Task: estimate the DFT (PBEsol) result for SnGeSi2O8 (space group Immm) (remark: doubtful: it includes the strain energy of another functional's geometry).
Answer: formation energy -2.15 eV per atom

Q: What does DFT (PBE) give for CuAu-ordered GaP₀.₅As₀.₅ (+0.8% isotropic strain within the (001) plane)?
A: The lattice constant a is 4.008 Å, the lattice constant c is 5.589 Å, the density is 4.538 g/cm³, the mean distance to the nearest neighbour is 2.429 Å, the shortest distance from Ga to its first shell of neighbours is 2.414 Å and the longest distance from Ga to its first shell of neighbours is 2.473 Å.